{"formula": "Zr2FeAl3", "sg": "R-3m, No. 166", "case": "neutral Al on the Zr site, simulation box of 24 atoms", "xc": "PBEsol+DMFT", "maximum PM-phase persistent d-shell moment [μ_B]": 1.444, "maximum short-time (τ = 0) d-shell moment [μ_B]": 2.162}
{"formula": "AlB2-type chromium diboride", "case": "(10-11) slab, 3.9 Å thick film", "xc": "PBEsol+DMFT", "maximum PM-phase persistent d-shell moment [μ_B]": 0.603, "maximum short-time (τ = 0) d-shell moment [μ_B]": 2.017, "quasiparticle mass enhancement 1/Z": 1.646}
{"formula": "CsCl-type RhIn", "case": "Si substitutional on In, doped with 12.5% silicon", "xc": "PBEsol+DMFT", "maximum PM-phase persistent d-shell moment [μ_B]": 0.107, "maximum short-time (τ = 0) d-shell moment [μ_B]": 1.147}
{"formula": "Ir4Co", "sg": "I4/m, No. 87", "xc": "PBEsol+DMFT", "maximum PM-phase persistent d-shell moment [μ_B]": 0.591, "maximum short-time (τ = 0) d-shell moment [μ_B]": 1.599, "quasiparticle mass enhancement 1/Z": 1.345}
{"formula": "La5Ru2Sn", "sg": "Fmmm, No. 69", "case": "neutral Ru on the La site (site 3 of 3), simulation box of 32 atoms", "xc": "PBEsol+DMFT", "maximum PM-phase persistent d-shell moment [μ_B]": 0.317, "maximum short-time (τ = 0) d-shell moment [μ_B]": 1.617}
{"formula": "Ti2SiF2", "sg": "P-3m1, No. 164", "xc": "PBEsol+DMFT", "maximum PM-phase persistent d-shell moment [μ_B]": 0.250, "maximum short-time (τ = 0) d-shell moment [μ_B]": 1.570, "quasiparticle mass enhancement 1/Z": 1.298}
{"formula": "iron orthovanadate", "sg": "Imma, No. 74", "case": "Cl substitutional on O (next to 1 V), on 1 of 16 sublattice sites", "xc": "PBEsol+DMFT", "maximum PM-phase persistent d-shell moment [μ_B]": 4.673, "maximum short-time (τ = 0) d-shell moment [μ_B]": 4.708}
{"formula": "V3FeGaSe8", "sg": "R3m", "xc": "PBEsol+DMFT", "maximum PM-phase persistent d-shell moment [μ_B]": 1.382, "maximum short-time (τ = 0) d-shell moment [μ_B]": 2.193}
{"formula": "Ti6ZnBi", "sg": "Pm-3, No. 200", "xc": "PBEsol+DMFT", "maximum PM-phase persistent d-shell moment [μ_B]": 0.295, "maximum short-time (τ = 0) d-shell moment [μ_B]": 1.711}
{"formula": "In3TiSn2O6", "sg": "C2/m, No. 12", "xc": "PBEsol+DMFT", "maximum PM-phase persistent d-shell moment [μ_B]": 0.581, "maximum short-time (τ = 0) d-shell moment [μ_B]": 1.437, "quasiparticle mass enhancement 1/Z": 1.759}
{"formula": "InCuGa2O4", "sg": "P-1, No. 2", "case": "Br substitutional on O (site 2 of 4), on 1 of 16 sublattice sites", "xc": "PBEsol+DMFT", "maximum PM-phase persistent d-shell moment [μ_B]": 0.011, "maximum short-time (τ = 0) d-shell moment [μ_B]": 0.345}
{"formula": "MoRu4Ni3", "sg": "Pmm2, No. 25", "case": "Fe substitutional on Ru (next to 4 Mo, 4 Ni and 4 Ru), on 1 of 16 sublattice sites", "xc": "PBEsol+DMFT", "maximum PM-phase persistent d-shell moment [μ_B]": 0.953, "maximum short-time (τ = 0) d-shell moment [μ_B]": 2.035}
{"formula": "lead ferrotantalate", "sg": "I4/m, No. 87", "case": "(100) slab, 5.6 Å thick film", "xc": "PBEsol+DMFT", "remark": "not the ground state", "maximum PM-phase persistent d-shell moment [μ_B]": 4.660, "maximum short-time (τ = 0) d-shell moment [μ_B]": 4.692}
{"formula": "La2FeAlO6", "sg": "I4/m, No. 87", "xc": "PBEsol+DMFT", "remark": "not the ground state", "maximum PM-phase persistent d-shell moment [μ_B]": 4.678, "maximum short-time (τ = 0) d-shell moment [μ_B]": 4.707}
{"formula": "MnGaGe", "sg": "P4/nmm", "xc": "PBEsol+DMFT", "maximum PM-phase persistent d-shell moment [μ_B]": 1.833, "maximum short-time (τ = 0) d-shell moment [μ_B]": 2.526}
{"formula": "BaPdAs", "sg": "P-6m2", "case": "(11-20) surface, 8.6 Å film", "xc": "PBEsol+DMFT", "maximum PM-phase persistent d-shell moment [μ_B]": 0.032, "maximum short-time (τ = 0) d-shell moment [μ_B]": 0.660, "quasiparticle mass enhancement 1/Z": 1.008}